Simulation summary

## monoclinic Al3 In2 N7 Sc2 (No. 8), -0.8% uniaxial strain along [010]
TASK results
calculated band gap: 2.65 eV

## CoNi2InSb (P-6m2), -0.75% uniaxial strain along [1-100]
r2SCAN meta-GGA results
lattice constant a: 4.121 Å
lattice parameter c: 5.157 Å
ρ<sub>calc</sub>: 8.986 g/cm3
mean nearest-neighbor separation: 2.468 Å
shortest In nearest-neighbour distance: 2.579 Å
largest In–ligand distance in the first coordination shell: 2.734 Å